First-principles data

Q: What does G0W0@ωB97X-D3(BJ)//ωB97X-D3(BJ) give for gaseous Si(CH2Ph)(OMe)3 (name: (benzyl)trimethoxysilane) (remark: not checked against measurements)?
A: The electron binding energy of occupied level 27, numbered downward from the highest with degenerate levels taken together is 31.6 eV.